Calculated properties

OH-terminated α-cristobalite SiO2(101) with 4.9 single Si-OH groups per nm², band of the bend of OH bonded to Si (mixed with the Si-O stretch of OH bonded to Si; motion of the slab's own bonds; the higher in wavenumber of 2 such; one mode per cell) at the reacting site after the step O-SiMe3* + [AlMe2(OiPr)]2 → O-Al2Me3(OiPr)2* + SiMe4 (earlier: SiMe3(NMe2) binds at O-H and loses NMe2 as HNMe2), lateral cell size 1.6 nm² | r²SCAN+rVV10 (remark: the product may have lower forms) | contribution of the assigned motion to the band 43 %